Computed values

DFT (r2SCAN) gives Sc4TiMnCu6 (P-3m1) a DOS within ~0.4 eV of EF of 0.873 states/eV per atom, a DOS spin polarization near EF of -7.28 % and a largest local magnetic moment (spin contribution) of 3.704 μ_B. DFT (r2SCAN) predicts that Zr3Ru3Si2Ge (P-62c) has a DOS within ~0.4 eV of EF of 0.454 states/eV per atom and a total energy minus that of the P-62m configuration in which 50% of pairs are unlike of -54.19 meV/atom. SOGGA gives Cs2KPb2Cl8 (P-1) (remark: doubtful: the average over energy may be far from the value at the Fermi level itself, and can even change the other way) a DOS within ~0.4 eV of EF of 0.297 states/eV per atom. HSEsol predicts that orthorhombic Hf1 Rh1 (Pmma) (cell parameters taken from NbRh) has a DOS within ~0.4 eV of EF of 0.512 states/eV per atom. optB88-vdW gives orthorhombic selenium (Se) (Cmme) (under 6 GPa) a DOS within ~0.4 eV of EF of 0.547 states/eV per atom. r2SCAN+SOC gives monoclinic Nb1 O8 Ti1 V2 (P2/m) (under 2.5 GPa) a DOS within ~0.4 eV of EF of 0.366 states/eV per atom, a largest local magnetic moment (spin contribution) of 1.435 μ_B and a largest absolute orbital contribution to an atom's magnetic moment of 0.030 μ_B. DFT (PBEsol) predicts that Mn3Al5 (Cmmm) (+1.5% biaxial strain in the (001) plane) has a DOS within ~0.4 eV of EF of 0.551 states/eV per atom, a largest local magnetic moment (spin contribution) of 2.350 μ_B, a strain energy Es of 3.461 meV/atom and a mean in-plane normal stress in the tension-positive convention of 2.826 GPa. hybrid DFT (HSE06) gives rhombohedral Ni3 O8 Sb1 Zn2 (R-3m) (remark: not the ground state) a DOS within ~0.4 eV of EF of 0.129 states/eV per atom, a DOS spin polarization near EF of 100 % and a largest local magnetic moment (spin contribution) of 1.564 μ_B. rev-vdW-DF2 gives WZr3S4Se2Te2 (P3m1) a DOS within ~0.4 eV of EF of 0.605 states/eV per atom. DFT (LDA) predicts that tetragonal Mn1 Ni1 Zn6 (I4/mmm) (under 3 GPa) has a DOS within ~0.4 eV of EF of 0.405 states/eV per atom and a largest local magnetic moment (spin contribution) of 2.275 μ_B. HSEsol predicts that monoclinic As4 S1 Sc6 Te1 (C2/m) has a DOS within ~0.4 eV of EF of 0.282 states/eV per atom. DFT (LDA) predicts that tetragonal As1 La4 Se7 (P-4m2) (cell parameters taken from La4AsTe7) has a DOS within ~0.4 eV of EF of 0.225 states/eV per atom. hybrid DFT (HSE06) gives CsCl-type cobalt monosilicide (spin-unpolarized) a DOS within ~0.4 eV of EF of 0.672 states/eV per atom. HSEsol gives hexagonal Fe6 Ge4 Si2 Ti1 (P6/mmm) (under uniaxial strain of +3% in the [1-100] direction, other dimensions fixed) (remark: doubtful: the run may have ended in a false, metastable or unconverged electronic or spin state) a DOS within ~0.4 eV of EF of 0.324 states/eV per atom and a largest local magnetic moment (spin contribution) of 2.717 μ_B. DFT (PBEsol) predicts that orthorhombic Co1 Hf1 Si1 (Pnma) has a DOS within ~0.4 eV of EF of 0.681 states/eV per atom. BEEF-vdW predicts that hexagonal Hf3 P4 Ti1 (P-6m2) has a DOS within ~0.4 eV of EF of 0.328 states/eV per atom.